Calculated properties

Calculations on Al4Pd2CaSrSi2 (space group C2) (-2.4% (100) biaxial strain) with HSE03+SOC yield a DOS within ~0.2 eV of E_F of 0.235 states/eV per atom.
With SevenNet-0 (machine-learned potential), we obtain for Cu3Au2Ca2 (space group C2/m) a cell volume per atom of 19 A^3/atom.
With DFT-PBEsol, we obtain for Al4Pd5Sc (space group P4/mmm) (remark: without LO-TO splitting) an ω_max(Γ) of 329 cm-1.
Calculations on MnFeIr2Co2Pb2 (space group P-4m2) (on the lattice of MnFeIr2Co2Ga2) with BEEF-vdW yield a DOS within ~0.2 eV of E_F of 0.977 states/eV per atom, a spin polarization near the Fermi level of -61.42 % and a max. atomic spin moment m_s of 3.394 μ_B.
Calculations on MgCu2GeS2Se2 (space group C2) with DFT-r2SCAN yield a hole effective mass (harmonic mean over directions) of 0.409 m_e.
With r2SCAN+D3(BJ), we obtain for C2Cl4N3As (space group Cmcm) (remark: doubtful) a hole effective mass (harmonic mean over directions) of 1.924 m_e.
Calculations on NiPdCo2Sn4 (space group Amm2) with DFT-HSE06 (remark: doubtful: it includes the strain energy of another functional's geometry) yield a ΔH_f of 0.1 eV per atom.
Calculations on Zn3CdS3Te (space group R3m) with Stillinger-Weber (force field) yield a cell volume per atom of 23 A^3/atom.
Calculations on SnZrCa2O6 (space group Pmm2) with SevenNet-l3i5 (machine-learned potential) (remark: without LO-TO splitting) yield an ω_max(Γ) of 776 cm-1.
Calculations on Ti2SiMoC4 (space group P3m1) (-3% biaxial strain in the (0001) plane, other dimensions held) with DFT-PBEsol yield a calculated electronic band gap of 0.0 eV.
Calculations on AlGa4PAs4 (space group R3m) with DFT-HSE06 yield a calculated electronic band gap of 1.7 eV.
Calculations on GaAu2Fe (space group Fm-3m) with DFT-PBEsol (remark: not the ground state) yield a ΔH_f of 0.1 eV per atom.
Calculations on Pb2Rb2KCl8 (space group P-1) with AM05 (remark: doubtful: it includes the strain energy of another functional's geometry) yield a ΔH_f of -1.5 eV per atom.
With DFT-PBEsol, we obtain for PbAg4Au4 (space group I4/mmm) a DOS within ~0.2 eV of E_F of 0.276 states/eV per atom.
With WC, we obtain for Bi2TaHf3As2 (space group P3m1) a DOS within ~0.2 eV of E_F of 0.379 states/eV per atom.
Calculations on SnSi4O9 (space group C2) (external pressure of 1.5 GPa) with r2SCAN+rVV10 yield a calculated electronic band gap of 3.6 eV.